First-principles data

At the r²SCAN+rVV10 level, Bi2Cu2ScO4Se2 (I4/mmm) shows a quadrupole coupling size (Cu) of 9.06 MHz, a highest NQR line (Cu) of 4.53 MHz, a field gradient Vzz (Sc) of 0.18 ×10²¹ V/m², a field gradient's asymmetry (Sc) of 0.00, a quadrupole coupling size (Sc) of 0.982 MHz and a highest NQR line (Sc) of 0.210 MHz. According to r²SCAN+U, CaInNpCl6 (P-31c) has a quadrupole coupling size (In) of 2.97 MHz, a highest NQR line (In) of 0.495 MHz, a field gradient Vzz (Cl) of -3.41 ×10²¹ V/m², a field gradient's asymmetry (Cl) of 0.48, a quadrupole coupling size (Cl) of 6.73 MHz and a highest NQR line (Cl) of 3.49 MHz. According to DFT (r2SCAN), Sr3Ga2ZrO8 (P-3m1) has a quadrupole coupling size (Zr) of 16.5 MHz and a highest NQR line (Zr) of 4.96 MHz. According to DFT (r2SCAN), ordered Mg7In0.5Ga0.5 (P4/mmm) has a quadrupole coupling size (Ga) of 5.44 MHz and a highest NQR line (Ga) of 2.72 MHz. According to DFT (r2SCAN), Zn4O3S (I-42m) has a quadrupole coupling size (S) of 1.33 MHz and a highest NQR line (S) of 0.664 MHz. At the DFT (r2SCAN) level, Ti2TaNb2B6 (Cmmm) shows a quadrupole coupling size (Ta) of 973 MHz, a highest NQR line (Ta) of 193 MHz, a field gradient Vzz (Nb) of 3.15 ×10²¹ V/m², a field gradient's asymmetry (Nb) of 0.99, a quadrupole coupling size (Nb) of 24.4 MHz and a highest NQR line (Nb) of 3.72 MHz. At the r²SCAN+U level, KFe3(HAsO4)2(AsO4)2 (C2/c) shows a quadrupole coupling size (H) of 0.255 MHz and a highest NQR line (H) of 0.197 MHz. According to DFT (r2SCAN), Ca2Nb2O7 (C2/m) has a quadrupole coupling size (Nb) of 48.7 MHz and a highest NQR line (Nb) of 7.97 MHz. According to r²SCAN+rVV10, K2Ba2USe6 (C2/m) has a quadrupole coupling size (Ba) of 34.7 MHz, a highest NQR line (Ba) of 17.7 MHz, a field gradient Vzz (U) of -2.08 ×10²¹ V/m² and a field gradient's asymmetry (U) of 0.26. According to DFT (r2SCAN), Au4AlGe (C2/c) has a quadrupole coupling size (Ge) of 13.6 MHz and a highest NQR line (Ge) of 2.13 MHz. According to r²SCAN+rVV10, CsKGeTe3 (P-1) has a quadrupole coupling size (K) of 0.635 MHz, a highest NQR line (K) of 0.356 MHz, a field gradient Vzz (Ge) of 6.63 ×10²¹ V/m², a field gradient's asymmetry (Ge) of 0.99, a quadrupole coupling size (Ge) of 31.4 MHz and a highest NQR line (Ge) of 4.80 MHz. At the DFT (r2SCAN) level, MgCo3Al2 (P4/mmm) shows a quadrupole coupling size (Al) of 0.648 MHz and a highest NQR line (Al) of 0.194 MHz. At the r²SCAN+U level, Cs4NaPu3O12 (I4/m) shows a quadrupole coupling size (Na) of 0.827 MHz and a highest NQR line (Na) of 0.414 MHz. According to DFT (r2SCAN), CaTi2O4-type MgAl2O4 has a quadrupole coupling size (Al) of 6.68 MHz and a highest NQR line (Al) of 1.96 MHz. At the DFT (r2SCAN) level, Ca2Zn3InGa4 (P-4m2) shows a quadrupole coupling size (In) of 107 MHz and a highest NQR line (In) of 17.9 MHz. At the r²SCAN+rVV10 level, Cs4Na2BiAs (P-6m2) shows a quadrupole coupling size (As) of 31.5 MHz and a highest NQR line (As) of 15.7 MHz.